Simulation summary

lutetium yttrium oxide (LuYO3) in Pnma, No. 62, (100) surface plane / HSE06, as a correction to r2SCAN+rVV10 (remark: about 0.4 eV more on a face of like energy) / IP (HSE06): 6.47 eV / HSE06 electron affinity of the most stable surface: 0.30 eV
Hf-Be compound HfBe2 in P6/mmm, No. 191 / DFT-r2SCAN / cell volume per atom: 13.1 Å^3/atom
cesium lithium terbium chloride (Cs2LiTbCl6) in Fm-3m, No. 225 / DFT-HSE06 (remark: 4f levels left out) / computed minimum vertical gap between the valence and conduction bands: 6.37 eV
RhGeTe in Pbca, No. 61 / DFT-r2SCAN / shear modulus: 78 GPa / Young's modulus (Y): 191 GPa